First-principles data

the reaction 1/2 [RhCl3]2(g) + Si2H6(g) → RhSi(s) + SiHCl3(g) + 5/2 H2(g) was studied in CCSD(T) with measured sublimation enthalpies and rev-vdW-DF2's formation energy of the solid, where its reaction enthalpy at 298 K equals -6.94 eV.

Within r²SCAN, a vanadium dopant on an In site in bixbyite indium oxide (Ia-3) (indium site of C2 point symmetry, defect with charge +2 e) is found to have a distance from V to O (the 2 nearest O) of 1.80 Å, a stretching force constant between V and O (the 2 nearest O) of 11.5 eV/Å², a distance from V to O (the 3rd to 4th nearest O) of 1.83 Å, a stretching force constant between V and O (the 3rd to 4th nearest O) of 9.5 eV/Å², a distance from V to O (the 5th to 6th nearest O) of 2.25 Å and a stretching force constant between V and O (the 5th to 6th nearest O) of -1.8 eV/Å².